Computed values

According to PBEsol, Ba7PbSi4O16 (#6) has a volume of 15.6 A^3/atom.
At the PBEsol level, La2Sc3 (#166) shows a volume of 27.2 A^3/atom.
At the PBEsol level, Sr4Zn2As2BiSb (#8) shows a volume of 29.6 A^3/atom.
At the HSE06 level, Na3Ba3PBi2 (#189) shows a volume of 34.4 A^3/atom.
According to r²SCAN+D3(BJ)-ATM, ordered ZrAuAl0.5Ga0.5 (#115) has a volume of 20.5 A^3/atom.
At the PBEsol level, BaMg2PNO8 (#143) shows a volume of 14.2 A^3/atom.
At the r²SCAN level, ScAuZn (#189) shows a volume of 17.9 A^3/atom.
According to r²SCAN, Ta8Au (#12) has a volume of 17.9 A^3/atom.